First-principles data

formula; space group; case; theory; remark; result
AuCu4; Immm, no. 71; -; DFT-HSE06; -; near-Fermi-level density of states (DOS, window half-width ≈ 0.2 eV) 0.207 states/eV per atom
Ti2Fe (101) surface; I4/mmm, no. 139; 8.4 Å thick layer; DFT-r2SCAN; -; near-Fermi-level density of states (DOS, window half-width ≈ 0.2 eV) 0.866 states/eV per atom
Hf5Te4 (101) surface; I4/m, no. 87; 10.5 Å thick layer; DFT-r2SCAN; -; near-Fermi-level density of states (DOS, window half-width ≈ 0.2 eV) 0.596 states/eV per atom
Mg4SnSb; P4/mmm; (101) surface, 15.7 Å film; BEEF-vdW; -; near-Fermi-level density of states (DOS, window half-width ≈ 0.2 eV) 0.447 states/eV per atom
IrAgGe2; Pmn21; (100) surface, 3.7 Å film; optB88-vdW; -; near-Fermi-level density of states (DOS, window half-width ≈ 0.2 eV) 0.666 states/eV per atom
Mg4La2AuAg; Amm2; (110) surface, 4.0 Å film; DFT-HSE06; doubtful; near-Fermi-level density of states (DOS, window half-width ≈ 0.2 eV) 0.682 states/eV per atom
V2WSi2; P4/mbm; (100) surface, 16.1 Å film; DFT-PBEsol; -; near-Fermi-level density of states (DOS, window half-width ≈ 0.2 eV) 0.786 states/eV per atom
Ti2VSi6 (001) surface; C222, no. 21; 19.4 Å thick layer; DFT-HSE06; -; near-Fermi-level density of states (DOS, window half-width ≈ 0.2 eV) 0.338 states/eV per atom
Pt4Ag; R-3m; -; DFT-HSE06; -; near-Fermi-level density of states (DOS, window half-width ≈ 0.2 eV) 0.856 states/eV per atom
Nb3Cr; Fm-3m; (110) surface, 11.2 Å film; DFT-PBEsol; -; near-Fermi-level density of states (DOS, window half-width ≈ 0.2 eV) 1.188 states/eV per atom
MoSi2-type Au2Al (101) surface; -; 12.4 Å thick layer; r²SCAN+SOC; -; near-Fermi-level density of states (DOS, window half-width ≈ 0.2 eV) 0.239 states/eV per atom
Hf3C2 (11-20) surface; R-3m, no. 166; 6.5 Å thick layer; DFT-r2SCAN; -; near-Fermi-level density of states (DOS, window half-width ≈ 0.2 eV) 0.632 states/eV per atom
Sc5HfN4; -; (100) film, about 13 Å thick (on the ordered crystal's own axes); DFT (LDA); -; near-Fermi-level density of states (DOS, window half-width ≈ 0.2 eV) 0.478 states/eV per atom
ordered Rb0.5K0.5PtO2 (010) surface; Amm2, no. 38; 7.1 Å thick layer; DFT-PBEsol; -; near-Fermi-level density of states (DOS, window half-width ≈ 0.2 eV) 0.534 states/eV per atom
V2CuGa (001) surface; P2_1/m, no. 11; 8.3 Å thick layer; vdW-DF3-opt1; -; near-Fermi-level density of states (DOS, window half-width ≈ 0.2 eV) 0.810 states/eV per atom
Ti2Al (100) surface; Pnma, no. 62; 10.2 Å thick layer; MS-B86bl; -; near-Fermi-level density of states (DOS, window half-width ≈ 0.2 eV) 1.023 states/eV per atom
YIrZn; Cmcm; -; HSEsol; -; near-Fermi-level density of states (DOS, window half-width ≈ 0.2 eV) 0.399 states/eV per atom
TaMn2B4 (010) surface; Immm, no. 71; 4.7 Å thick layer; DFT-r2SCAN; -; "near-Fermi-level density of states (DOS, window half-width ≈ 0.2 eV) 0.390 states/eV per atom; electron spin polarization in an energy window around EF -21.62 %; largest atomic spin magnetic moment 3.033 Bohr magnetons"
Mo2GaC (11-20) surface; R3m, no. 160; 9.0 Å thick layer; r²SCAN+D3(BJ)+SOC; -; near-Fermi-level density of states (DOS, window half-width ≈ 0.2 eV) 0.716 states/eV per atom
Ti2RhC (11-20) surface; R-3m, no. 166; 7.4 Å thick layer; DFT-HSE06; -; near-Fermi-level density of states (DOS, window half-width ≈ 0.2 eV) 0.441 states/eV per atom
Co3Pt2NiSi3; P3m1, no. 156; -; DFT-PBEsol; -; "near-Fermi-level density of states (DOS, window half-width ≈ 0.2 eV) 0.635 states/eV per atom; Voigt–Reuss–Hill shear modulus 75.48 GPa; Hill Young's modulus EH 202.5 GPa; second-order elastic constant C11 308.4 GPa; second-order elastic constant C12 156.3 GPa; second-order elastic constant C13 173.9 GPa"
SrNiAl2 (11-20) surface; R3m, no. 160; 6.3 Å thick layer; DFT-PBEsol; -; near-Fermi-level density of states (DOS, window half-width ≈ 0.2 eV) 0.805 states/eV per atom
DyCuSb2; P4/nmm; -; rMS-RPBEl; -; "near-Fermi-level density of states (DOS, window half-width ≈ 0.2 eV) 0.882 states/eV per atom; electron spin polarization in an energy window around EF -67.82 %; largest atomic spin magnetic moment 4.520 Bohr magnetons"
MgY2Rh3; P-3m1; (10-10) surface, 4.0 Å film; DFT-PBEsol; doubtful; near-Fermi-level density of states (DOS, window half-width ≈ 0.2 eV) 0.552 states/eV per atom
ZrNiSi; Imm2, no. 44; -; DFT-PBEsol; -; "near-Fermi-level density of states (DOS, window half-width ≈ 0.2 eV) 0.656 states/eV per atom; Voigt–Reuss–Hill shear modulus 98.60 GPa; Hill Young's modulus EH 247.7 GPa; VRH Poisson's ratio 0.256; polycrystalline P-wave velocity 6.696 km s⁻¹; polycrystalline transverse sound velocity 3.835 km s⁻¹"
Sr6Pt2Pd (11-20) surface; P-31m, no. 162; 11.0 Å thick layer; DFT-HSE06; -; near-Fermi-level density of states (DOS, window half-width ≈ 0.2 eV) 0.511 states/eV per atom
W5RuPt4; P4/mmm, no. 123; -; r²SCAN+SOC; -; near-Fermi-level density of states (DOS, window half-width ≈ 0.2 eV) 0.575 states/eV per atom
Zr2TiN2; C2/m; (001) surface, 11.3 Å film; DFT-PBEsol; -; near-Fermi-level density of states (DOS, window half-width ≈ 0.2 eV) 0.569 states/eV per atom
HfNbSn; I4/mmm; (001) surface, 15.2 Å film; DFT-PBEsol; -; near-Fermi-level density of states (DOS, window half-width ≈ 0.2 eV) 0.525 states/eV per atom
NbW; -; (010) film, about 11 Å thick ({100} on the underlying cubic axes), with Ta for the outermost W; DFT-PBEsol; -; near-Fermi-level density of states (DOS, window half-width ≈ 0.2 eV) 1.094 states/eV per atom
D022-TiNi3 (100) surface; -; 3.5 Å thick layer; DFT-PBEsol; -; near-Fermi-level density of states (DOS, window half-width ≈ 0.2 eV) 1.215 states/eV per atom
Au5Al; -; (10-10)-oriented slab, thickness ≈ 13 Å, indexed as {11-20} in the underlying hexagonal cell; DFT-r2SCAN; -; near-Fermi-level density of states (DOS, window half-width ≈ 0.2 eV) 0.301 states/eV per atom